amorphous In-Ga-Zn oxide (In:Ga:Zn = 5:1:3), O atom (bonded to 1 Ga and 2 Zn; to 1 In, 1 Ga and 1 Zn without the defect; 2.71 Å from the defect) at interstitial H (charge -1; as a hydroxyl; nearest metals Zn at 2.3 Å, Zn at 2.4 Å, In at 2.5 Å, Zn at 2.7 Å and Ga at 2.8 Å); HSE06 on r2SCAN geometries (remark: such values missed their lab check; a learned potential made the glass; the structure isn't a minimum in HSE06; it may ionize in a larger cell; metals trap two of the electrons, and in HSE06 such forms are almost never as stable as charge +1; includes a lasting rearrangement of the glass); electric quadrupole coupling constant C_Q of the O-17 nucleus 4.00 MHz